Computed values

electron-induced dipolar dissociation of gaseous Hf(NH2)4 into Hf(NH2)3⁺ and NH2⁻
functional: B2GP-PLYP-D3(BJ)//ωB97X-D3(BJ)
remark: not checked against measurements
thermochemical threshold energy at 0 K: 9.73 eV

amorphous SiO2 with 4.1 OH per nm², band of the Si-O stretch of OH bonded to Si (mixed with the motion of the slab's own bonds; bend of OH bonded to Si; the lower in wavenumber of 2 such; 3 modes per cell) at the reacting site after the step O-H* + HfCl4 → O-HfCl3* + HCl, 1.5 nm² cell
functional: rev-vdW-DF2
remark: one small patch, and a learned potential made the glass; the product may have lower forms
mean length of the stretching bonds: 1.619 Å

Se-for-Ge substitution in suspended single-layer GeSe with puckered (phosphorene-like) structure
functional: r2SCAN+rVV10
remark: the same atoms are lower as another defect; not checked against measurements
formation energy when neutral (from solid Se and diamond-structure Ge): 1.18 eV
formation energy when neutral (Ge-rich): 1.35 eV
formation energy when neutral (Se-rich): 1.02 eV

gaseous CFI⁻, doublet, anion of: fluoroiodomethylene
functional: ωB97X-D3(BJ)
Hirshfeld charge on the C atom: -0.30 e
Hirshfeld charge on the F atom: -0.15 e
Hirshfeld charge on the I atom: -0.54 e
Hirshfeld spin population on the C atom: 0.84
Hirshfeld spin population on the F atom: 0.12
Hirshfeld spin population on the I atom: 0.04

non-crystalline In–Ga–Zn oxide with [In]:[Ga]:[Zn] = 3:2:1, In atom (bonded to 6 O at 2.06 to 2.28 Å), defect-free, quenched sample 1
functional: DFT (r2SCAN)
remark: such values missed their lab check, which had only other elements; a learned potential made the glass
quadrupole coupling C_Q of ¹¹⁵In: 199 MHz
field-gradient asymmetry η: 0.84

the aqueous equilibrium [MoO2(HPO4)(OH)(H2O)2]⁻ + H3PO4 ⇌ [MoO2(H2PO4)2(OH)(H2O)]⁻ + H2O, ligand, in any protonation state: phosphate
functional: DLPNO-CCSD(T)/CBS//B3LYP-D4 plus ωB97M-V/SMD solvation with no outer waters
remark: not checked against measurements, and ωB97M-V/SMD's mean absolute error on binding constants is 8.1 log units
log10 of the equilibrium constant at 25 °C: 6.9

non-crystalline In–Ga–Zn oxide with [In]:[Ga]:[Zn] = 3:1:2, In atom (bonded to 6 O; 3.87 Å from the defect) at interstitial H (charge -1; as H on metal; nearest metals In at 1.8 Å, In at 2.1 Å, Zn at 2.6 Å, Ga at 3.1 Å and In at 3.2 Å)
functional: DFT (r2SCAN)
remark: such values missed their lab check, which had only other elements; a learned potential made the glass; usually not the lowest form at this charge
quadrupole coupling C_Q of ¹¹⁵In: 63 MHz
field-gradient asymmetry η: 0.61

gas-phase dissociative electron attachment e⁻ + BH2(NHtBu) → BH2 + NHtBu⁻
functional: B2GP-PLYP-D3(BJ)//ωB97X-D3(BJ)
remark: not checked against measurements
thermochemical threshold energy at 0 K: 5.05 eV